Task: estimate the RPBE//rev-vdW-DF2 result for the Zn(C$_{2}$H$_{5}$)$_{2}$* → Zn(C$_{2}$H$_{5}$)* + C$_{2}$H$_{5}$* step on acac-precovered Mo(110) (2.3 acac nm⁻²) (1.75 nm² cell, acac: acetylacetonate) (remark: the layer has a lower arrangement that the search missed).
Answer: energy of the transition state relative to the gas-phase reactant 0.85 eV

Q: What does rev-vdW-DF2 give for the reaction Ru(CH2CHCHCH2)(PhEt)* → Ru(CH2CHCCH2)(PhEt)* + H* on Ru(10-15) precovered with 5.9 CO per nm² (1.69 nm² cell, PhEt: ethylbenzene) (remark: this method missed its lab check on clean surfaces' barriers; any barrier to entering the layer is left out)?
A: The energy of the transition state relative to the gas-phase reactant is -3.32 eV.